Computed values

Formula; Case; Theory; Remark; Result
reaction Ir(C2H4)2(acac)* + O* → Ir(CH3C(O)CHC(CH2)O)(C2H4)2* + OH* on Ir(100); acac: acetylacetonate; harmonic transition-state theory on optB88-vdW//rev-vdW-DF2; the same calculation in rev-vdW-DF2 missed its lab check on barriers; "log10 of the forward rate constant in s⁻¹ (200 °C, per site at unit coverages) 5.4; log10 of the forward rate constant in s⁻¹ (300 °C, per site at unit coverages) 6.5; log10 of the forward rate constant in s⁻¹ (400 °C, per site at unit coverages) 7.2"
the reaction Si3H8* + Cl* → SiH3SiH2SiH2* + HCl* on Ni/Si-terminated NiSi(111) precovered with 6.9 Cl per nm²; 1.16 nm² cell; harmonic transition-state theory on rev-vdW-DF2; "this method missed its lab check on clean surfaces' barriers; an adsorbed state may be short-lived; the layer rearranges into a higher form than its reference, and a lower one may exist; the surface itself rearranges"; "log10 of the forward rate constant in s⁻¹ (200 °C, per site at unit coverages) 1.2; log10 of the forward rate constant in s⁻¹ (300 °C, per site at unit coverages) 3.2; log10 of the forward rate constant in s⁻¹ (400 °C, per site at unit coverages) 4.6"
step CHCHC* → CHC* + CH* on the (001) surface of η2-CuAl (b < c < a) with Al/Cu termination; -; harmonic transition-state theory on rev-vdW-DF2; "this method missed its lab check on barriers; the surface itself rearranges; a much lower path may exist"; "log10 of the forward rate constant in s⁻¹ (200 °C) -3.4; log10 of the forward rate constant in s⁻¹ (300 °C) -0.5; log10 of the forward rate constant in s⁻¹ (400 °C) 1.5; log10 of the backward rate constant in s⁻¹ (300 °C, per site at unit coverages) 2.2"
SiBr(CH3)2* → SiBrCH3* + CH3* on W(110); -; harmonic transition-state theory on RPBE//rev-vdW-DF2; -; "log10 of the forward rate constant in s⁻¹ (200 °C) 6.9; log10 of the forward rate constant in s⁻¹ (300 °C) 7.7; log10 of the forward rate constant in s⁻¹ (400 °C) 8.3; log10 of the backward rate constant in s⁻¹ (300 °C, per site at unit coverages) 10.8"
dissociation of adsorbed AlH3I into AlH3* and I* on Al-terminated ZrAl3(110) (D0₂₃ structure); -; harmonic transition-state theory on rev-vdW-DF2; this method missed its lab check on barriers; "log10 of the forward rate constant in s⁻¹ (200 °C) 11.7; log10 of the forward rate constant in s⁻¹ (300 °C) 11.8; log10 of the forward rate constant in s⁻¹ (400 °C) 11.9; log10 of the backward rate constant in s⁻¹ (300 °C, per site at unit coverages) 8.7"
Al(C2H5)I2* → Al(C2H5)I* + I* on Al/Cu-terminated θ-CuAl2(101); -; harmonic transition-state theory on optB88-vdW//rev-vdW-DF2; the same calculation in rev-vdW-DF2 missed its lab check on barriers; "log10 of the forward rate constant in s⁻¹ (200 °C) 12.2; log10 of the forward rate constant in s⁻¹ (300 °C) 12.2; log10 of the forward rate constant in s⁻¹ (400 °C) 12.2; log10 of the backward rate constant in s⁻¹ (300 °C, per site at unit coverages) 11.9; log10 of the reaction probability per collision from the gas (300 °C) 0.0"
reaction Zr(MeCp)* + H* → Zr* + MeCpH* on Si-terminated ZrSi2(021) (axes c < a < b); MeCpH: 1-methylcyclopentadiene; harmonic transition-state theory on rev-vdW-DF2; "this method missed its lab check on barriers; the path's real top is probably higher; only an estimate, as no saddle converged"; "log10 of the forward rate constant in s⁻¹ (200 °C, per site at unit coverages) -19.3; log10 of the forward rate constant in s⁻¹ (300 °C, per site at unit coverages) -13.4; log10 of the forward rate constant in s⁻¹ (400 °C, per site at unit coverages) -9.3; log10 of the backward rate constant in s⁻¹ (300 °C, per site at unit coverages) 5.8"
the reaction chd* → cyclo[CH2CHCHCHCHCH]* + H* on Ru(0001) precovered with 5.9 CH3 per nm²; 1.02 nm² cell, chd: 1,3-cyclohexadiene; harmonic transition-state theory on optB88-vdW//rev-vdW-DF2; "the same calculation in rev-vdW-DF2 missed its lab check on clean surfaces' barriers; may be too fast, as any rise to the separated fragments isn't counted"; "log10 of the forward rate constant in s⁻¹ (200 °C) 10.4; log10 of the forward rate constant in s⁻¹ (300 °C) 10.9; log10 of the forward rate constant in s⁻¹ (400 °C) 11.3"
Mo(C6H6)(CO)3* + O* → Mo(C6H6)(CO)2* + CO2* on Mo(110) predosed to 9.1 O per nm²; cell cross-section 1.75 nm^2; harmonic transition-state theory on RPBE//rev-vdW-DF2; "the barrier may be far too high, as the path may not begin at the reactant's lowest pose; may be too fast, as any rise to the separated fragments isn't counted"; "log10 of the forward rate constant in s⁻¹ (200 °C, per site at unit coverages) -38.9; log10 of the forward rate constant in s⁻¹ (300 °C, per site at unit coverages) -29.9; log10 of the forward rate constant in s⁻¹ (400 °C, per site at unit coverages) -23.5"
reaction Si2H6* → 2 SiH3* on Rh(111) precovered with 1.3 hfac per nm²; 1.57 nm² cell, hfac: hexafluoroacetylacetonate; harmonic transition-state theory on RPBE//rev-vdW-DF2; "it may split as it lands; the path may rise further; only an estimate, as no saddle converged; further bonds break past the saddle; the reactant is unbound in this method, so this means little"; "log10 of the forward rate constant in s⁻¹ (200 °C) 6.5; log10 of the forward rate constant in s⁻¹ (300 °C) 7.3; log10 of the forward rate constant in s⁻¹ (400 °C) 7.8"
reaction MoH2(NH3)Cp2* → MoH2Cp2* + NH3* on Mo/N-terminated β-Mo2N(001); -; harmonic transition-state theory on optB88-vdW//rev-vdW-DF2; "the same calculation in rev-vdW-DF2 missed its lab check on barriers; an adsorbate's ring lies on the surface, and has nearly left its metal; the barrier may be far too high, as the path may not begin at the reactant's lowest pose"; "log10 of the forward rate constant in s⁻¹ (200 °C) 0.4; log10 of the forward rate constant in s⁻¹ (300 °C) 2.7; log10 of the forward rate constant in s⁻¹ (400 °C) 4.3"
the reaction AlF3* → AlF2* + F* on Al-terminated NiAl(100); -; harmonic transition-state theory on r2SCAN+rVV10//rev-vdW-DF2; the same calculation in rev-vdW-DF2 missed its lab check on barriers; "log10 of the forward rate constant in s⁻¹ (200 °C) 6.8; log10 of the forward rate constant in s⁻¹ (300 °C) 7.9; log10 of the forward rate constant in s⁻¹ (400 °C) 8.7; log10 of the backward rate constant in s⁻¹ (300 °C, per site at unit coverages) 9.0; log10 of the reaction probability per collision from the gas (300 °C) 0.0"
reaction MoH2Cp2* → MoH2(cyclo[CCHCHCHCH])(Cp)* + H* on Mo/Si-terminated tetragonal MoSi2(110); -; harmonic transition-state theory on optB88-vdW//rev-vdW-DF2; the same calculation in rev-vdW-DF2 missed its lab check on barriers; "log10 of the forward rate constant in s⁻¹ (200 °C) 8.5; log10 of the forward rate constant in s⁻¹ (300 °C) 9.3; log10 of the forward rate constant in s⁻¹ (400 °C) 9.8; log10 of the reaction probability per collision from the gas (300 °C) 0.0"
the reaction Co(CH3CH(CH3)NCHCNCH(CH3)CH3)(iPr-dad)* → Co(iPr-dad)* + CH3CH(CH3)NCHCNCH(CH3)CH3* on Co/Si-terminated CoSi2(110); iPr-dad: 1,4-diisopropyl-1,4-diazabutadiene; harmonic transition-state theory on r2SCAN+rVV10//rev-vdW-DF2; the same calculation in rev-vdW-DF2 missed its lab check on barriers; "log10 of the forward rate constant in s⁻¹ (200 °C) 7.2; log10 of the forward rate constant in s⁻¹ (300 °C) 8.1; log10 of the forward rate constant in s⁻¹ (400 °C) 8.8; log10 of the backward rate constant in s⁻¹ (300 °C, per site at unit coverages) -12.8"
reaction Si2Cl6* → 2 SiCl3* on Co/Si-terminated CoSi(100) precovered with 6.8 Cl per nm²; cell cross-section 1.17 nm^2; harmonic transition-state theory on optB88-vdW//rev-vdW-DF2; "the same calculation in rev-vdW-DF2 missed its lab check on clean surfaces' barriers; the layer rearranges into a higher form than its reference, and a lower one may exist; only an estimate, as no saddle converged; may be too fast, as any rise to the separated fragments isn't counted"; "log10 of the forward rate constant in s⁻¹ (200 °C) -28.2; log10 of the forward rate constant in s⁻¹ (300 °C) -21.3; log10 of the forward rate constant in s⁻¹ (400 °C) -16.4; log10 of the reaction probability per collision from the gas (300 °C, if the layer doesn't block it) -32.8"
surface step Rh(CH2CHCH2)(CO)2(ads) → Rh(CH2CHCH2)(CO)(ads) + CO(ads) on Al/Rh-terminated RhAl(110) with a preadsorbed CH3 coverage of 5.9 nm⁻²; cell cross-section 1.01 nm^2; harmonic transition-state theory on r2SCAN+rVV10//rev-vdW-DF2; "the same calculation in rev-vdW-DF2 missed its lab check on clean surfaces' barriers; the saddle has no imaginary mode on a rigid slab; may be too fast, as any rise to the separated fragments isn't counted"; "log10 of the forward rate constant in s⁻¹ (200 °C) 8.9; log10 of the forward rate constant in s⁻¹ (300 °C) 9.6; log10 of the forward rate constant in s⁻¹ (400 °C) 10.0; log10 of the reaction probability per collision from the gas (300 °C, if the layer doesn't block it) 0.0"